Computed values

LAK with a full core hole on r2SCAN geometries predicts that an O atom (neighbours Ga at 1.86 Å (which has 5 O), Zn at 1.97 Å (4 O), Zn at 2.14 Å (5 O), In at 2.20 Å (5 O)) in InGaZnO₄ in the amorphous phase (quenched, defect-free, sample ID 6, 1 eV broadening applied, energy calibrant: measured ZnO peak) (remark: such values missed their lab check; a learned potential made the glass) has an onset energy of the oxygen K-edge NEXAFS spectrum at the 0.25 Mb level of 532.33 eV, an O K-edge XAS centroid (528–548 eV) of 538.56 eV, an O K-edge XAS peak position (1st of 3 peaks) of 535.0 eV, an O K-edge absorption peak energy (2nd of 3 peaks) of 537.4 eV and an energy of the 3rd of 3 absorption maxima at the oxygen K edge of 539.7 eV.